Formula, Symmetry, Case, Functional, Remark, Isotropic hyperfine coupling constant of ¹⁷⁷Hf [MHz], ¹⁷⁷Hf dipolar HFC A_dip (A∥ = A_iso + 2A_dip) [MHz]
monoclinic HfO2, -, "Zr_Hf-C_O associate, charge +3, spin 1/2, on the O site with 3 Hf at a mean 2.08 Å, about C1 symmetry, nucleus: Hf with 6 O at 2.06 to 2.19 Å and 1 C at 2.31 Å, 2.31 Å from the atom with the most spin", DD-PBE0 on HSE06 geometries, the isotropic part lacks core polarization, 17.3, 11.0
zircon-type HfSiO4, -, "Y_Hf-F_O associate, charge +1, spin 1/2, about Cs symmetry, nucleus: Hf with 8 O at 2.04 to 2.27 Å, 2.27 Å from the atom with the most spin", PBEsol on HSE06 geometries, the isotropic part lacks core polarization, -6.01, -0.23
HfZrO4, Pc, "Ga on Hf's site next to interstitial H, polar orthorhombic phase, Hf and Zr in alternate (001) planes, charge +1, spin 1/2, about C1 symmetry, nucleus: Hf with 7 O at 2.09 to 2.29 Å, 3.49 Å from the atom with the most spin", r2SCAN on HSE06 geometries, "a lower, rearranged state exists; the isotropic part lacks core polarization", -13.0, -0.32